orthorhombic bismuth selenide [Pnma], Bi<sub>i</sub>, growth conditions most conducive to defect formation | r2SCAN+rVV10 with HSE06 band edges | formation energy with Fermi level in mid gap: 1.26 eV
Nb3B4 [Immm], (001) surface, ending in Nb over B | r2SCAN | tensile surface stress averaged over directions: 4.7 N/m
Zr2VFe3 [R-3m], (01-12) surface, ending in VFe over Zr | r2SCAN | work function: 3.9 eV
NdPdSb [P63/mmc], neutral Sb vacancy, Sb-rich | r2SCAN (remark: Another defect let the crystal relax to a form that is 7 meV per atom lower, so the crystal may be unstable, though in a metal so small a gain may come from the sampling of k-points) | formation energy: 3.4 eV